Simulation summary

We ran r2SCAN + T-matrix and Boltzmann transport on Au on In's site in ZnInGaO4 (space group R3m) (ordered model, neutral, 1e20 defects/cm³) (remark: this method missed its lab check; the real, disordered material conducts heat much less well) and found that its average defect scattering rate of 0.5 THz phonons from the force-constant difference alone is 0.019 ns⁻¹, its average defect scattering rate of 1 THz phonons from the force-constant difference alone is 0.27 ns⁻¹, its average defect scattering rate of 1.5 THz phonons from the force-constant difference alone is 1.5 ns⁻¹, its average defect scattering rate of 2 THz phonons from the force-constant difference alone is 2.9 ns⁻¹, its average defect scattering rate of 3 THz phonons from the force-constant difference alone is 34 ns⁻¹ and its average defect scattering rate of 4 THz phonons from the force-constant difference alone is 48 ns⁻¹.